1. elementary step CH₃CH(CH₃)OH* → CH₃CH(CH₂)OH* + H* on F-covered Mo(110) with 10.7 preadsorbed F atoms per nm², simulation cell of 1.12 nm² in the surface plane: harmonic transition-state theory on r²SCAN+rVV10//rev-vdW-DF2 (remark: the same calculation in rev-vdW-DF2 missed its lab check on clean surfaces' barriers; the layer has a lower arrangement that the search missed; the layer rearranges into a higher form than its reference, and a lower one may exist; any barrier to entering the layer is left out; may be too fast, as any rise to the separated fragments isn't counted) log10(reaction probability per collision from the gas) at 300 °C, site blocking by the layer ignored -1.9
2. reaction Ru(PhEt)(chd)* → Ru(cyclo[CH2CHCHCHCHCH])(PhEt)* + H* on Ru(10-15) precovered with 1.2 PhEt per nm², 1.69 nm² cell, PhEt: ethylbenzene, chd: 1,3-cyclohexadiene: harmonic transition-state theory on RPBE//rev-vdW-DF2 (remark: may be too fast, as any rise to the separated fragments isn't counted) log10(reaction probability per collision from the gas) at 300 °C, site blocking by the layer ignored 0.0